At the LAK on r2SCAN geometries level, In-doped wurtzite CdSe (P6₃mc) with In on 2.78% of the Cd sites (4.9×10²⁰ cm⁻³) (periodic doping, neutral charge state, lattice vectors held at pristine r2SCAN+rVV10 values, SOC off) (remark: the same calculation in HSE06 missed its lab check) shows a calculated electron-induced band gap change in the pristine host (jellium model, equal carrier density) of -0.003 eV, an increase in the optical gap ΔEg,opt (undoped host, equal electron density in jellium) of 1.157 eV, an optical effective mass of the undoped host with the same number of electrons added in a jellium background of 0.337 m₀ and an unscreened free-carrier plasma energy of the undoped crystal with as many electrons and a uniform neutralising background of 1.41 eV. According to r²SCAN, rutile-phase GeO₂ (space group P42/mnm) with 6.25% of the Ge atoms replaced by Sb (2.2×10²¹ cm⁻³) (regularly spaced neutral dopants, constrained to the pristine r2SCAN cell, no SO coupling) (remark: the same calculation in HSE06 missed its lab check) has a calculated electron-induced band gap change in the pristine host (jellium model, equal carrier density) of 0.002 eV, an increase in the optical gap ΔEg,opt (undoped host, equal electron density in jellium) of 1.876 eV, an optical effective mass of the undoped host with the same number of electrons added in a jellium background of 0.556 m₀ and an unscreened free-carrier plasma energy of the undoped crystal with as many electrons and a uniform neutralising background of 2.36 eV. At the TASK on r2SCAN geometries level, Zn2SnO4 (P4122) with Mo on 12.5% of the Zn sites (3.1×10²¹ cm⁻³) (periodic array of neutral dopants, site beside 6 O, at the undoped r2SCAN lattice, no spin-orbit coupling) (remark: the same calculation in HSE06 missed its lab check) shows a calculated electron-induced band gap change in the pristine host (jellium model, equal carrier density) of -0.104 eV, an increase in the optical gap ΔEg,opt (undoped host, equal electron density in jellium) of 1.738 eV, an optical effective mass of the undoped host with the same number of electrons added in a jellium background of 0.605 m₀ and an unscreened free-carrier plasma energy of the undoped crystal with as many electrons and a uniform neutralising background of 2.65 eV. At the r²SCAN level, GaAlAs2 (P-4m2) with Si on 1.56% of the As sites (3.4×10²⁰ cm⁻³) (ordered alloy, periodic array of neutral dopants, at the undoped r2SCAN lattice, no spin-orbit coupling) (remark: the same calculation in HSE06 missed its lab check) shows a calculated band gap change of the undoped host at the same hole concentration in a jellium background of 0.007 eV, a blue shift of the absorption edge of the undoped host at the same hole concentration in jellium of 0.173 eV, an optical effective mass m*_opt of the dopant-free host with as many holes and a uniform neutralizing background of 0.469 m₀ and an unscreened Drude plasma frequency of the pure host with equivalent jellium-compensated hole doping of 1.00 eV.